anyuiite (AuPb2)
functional: DFT-r2SCAN
density of states within about 0.4 eV of the Fermi level: 0.375 states/eV per atom

TiSnTe4 [P3m1], Nb substituting for Ti, 1 in 4
functional: revTPSS
density of states within about 0.4 eV of the Fermi level: 0.611 states/eV per atom

Cu2H [C2/m], neutral Cu monovacancy (V_Cu), 36-atom cell
functional: DFT-r2SCAN
density of states within about 0.4 eV of the Fermi level: 0.157 states/eV per atom

Ga3AsSb2 [P3m1]
functional: DFT-PBEsol
remark: doubtful
density of states within about 0.4 eV of the Fermi level: 0.051 states/eV per atom

Ru3Sb [Pm-3m]
functional: r²SCAN+rVV10
density of states within about 0.4 eV of the Fermi level: 1.528 states/eV per atom

WVS2Te2 [P3m1], Bi incorporated on the Te sublattice (Bi_Te) (next to 3 V), 1 in 8
functional: rSCAN
density of states within about 0.4 eV of the Fermi level: 0.245 states/eV per atom
spin polarisation near the Fermi level: -21.81 %
net spin moment of the cell: 4.45 μB
largest spin moment on one atom: 1.288 μB

TiNbMoSi6 [P2]
functional: DFT-PBEsol
density of states within about 0.4 eV of the Fermi level: 0.335 states/eV per atom

hexagonal niobium disilicide, Ta incorporated on the Nb sublattice (Ta_Nb), 16.7% Ta
functional: DFT-r2SCAN
density of states within about 0.4 eV of the Fermi level: 0.300 states/eV per atom